First-principles data

According to WC, a neutral S vacancy in LiCrSSe in R3m (28-atom cell) has a total spin magnetic moment of the cell of 23 μ_B and a highest spin moment of any atom of 3.085 μ_B.
At the r²SCAN+rVV10 level, VSnSe4 in P2/m shows a D(E) averaged from about 0.4 eV below to about 0.4 eV above E_F of 0.523 states/eV per atom, a DOS spin polarization near E_F of 58.02 % and a highest spin moment of any atom of 1.476 μ_B.
According to PBE+D3(BJ), a 2D sheet of InGaSe2 in R3m (1 monolayer) (remark: doubtful) has an electron affinity (EA) of 4.48 eV.
According to rev-vdW-DF2, the (11-20) surface plane of SnGe5 in P3m1 (hydrogen-terminated film, 4.2 Å thick) has a computed lowest direct bandgap of 1.935 eV.